Simulation summary

| Formula | Case | Theory | Remark | Film-to-electrode N transfer energy ΔE [eV] |
|---|---|---|---|---|
| wurtzite-phase Al0.67Sc0.33N(0001) layer between two rhodium (111) contacts held at the same potential | 8 cation planes thick, ordered alloy with zigzag chains of the rarer cation, fcc Rh strained to fit the film, abrupt single-domain model, polarized from bottom to top, with one N moved from the film's outermost layer into the electrode at the bottom interface, one per 83 Å², neutral cell | PBEsol on r2SCAN+rVV10 geometries | not checked against measurements | 2.20 |